Computed values

According to r2SCAN+rVV10, Cs3Tl3CdCl8 [R-3m, #166] has a splitting of the top two valence bands of 0.00 eV.
According to r2SCAN, AgAuAl [I4mm, #107] has an EFG tensor eigenvalue Vzz for Ag of -5.45 ×10²¹ V/m², a η of the EFG at Ag of 0.00, an EFG tensor eigenvalue Vzz for Al of -0.15 ×10²¹ V/m², a η of the EFG at Al of 0.00, a magnitude of the Al quadrupole coupling constant of 0.515 MHz and a highest nuclear quadrupole resonance frequency of aluminum of 0.155 MHz.